Calculated properties

crystal & space group & case & method & remark & result \\
\hline
FeSbAs & Pmn21 & (100) surface, 7.5 Å film & DFT-LDA & doubtful & density of states N(E) averaged over approximately E_F ± 0.2 eV 0.838 states/eV per atom \\
Co2Pd & P-3m1 & (11-20) facet, film thickness 3.8 Å & DFT-LDA & - & density of states N(E) averaged over approximately E_F ± 0.2 eV 1.164 states/eV per atom; spin polarization ratio near the Fermi energy -69.13 %; largest atomic spin magnetic moment 1.926 μ_B \\
1T-PtSSe & - & atomically thin sheet, 3 monolayers & DFT-LDA & doubtful & density of states N(E) averaged over approximately E_F ± 0.2 eV 0.161 states/eV per atom \\
PtSeTe & Cm & (010) facet, film thickness 3.9 Å & r²SCAN & - & density of states N(E) averaged over approximately E_F ± 0.2 eV 0.343 states/eV per atom \\